At the r2SCAN+rVV10 with HSE06 band edges level, Pm-3m LaCd(100) on F-43m ScPdSb(100), fit 2 (remark: this method failed a lab check: a barrier's change between two metals on one substrate) shows an electron Schottky barrier of 0.383 eV and a hole Schottky barrier of 0.0169 eV.
According to r2SCAN+rVV10, a hexagonal chromium antimonide (10-10)/α-Nd2S3(101) junction has a shortest nearest-neighbour distance across the interface of 2.56 Å and an interface dipole of 0.994 eV.
At the HSE06 with r2SCAN's spin-orbit shift level, AlOCl on CdPSe3 shows a calculated energy gap of the bottom layer of 2.37 eV and a calculated energy gap of the top layer of 7.51 eV.
At the r2SCAN with HSE06 band edges level, Be on ZnS(110) (remark: this method failed a lab check: a barrier's change between two contacts on one III–V crystal; this method failed a lab check: a barrier's change between two nitrides or other such compounds on Si or Ge) shows an electron Schottky barrier of 1.03 eV and a hole Schottky barrier of 2.32 eV.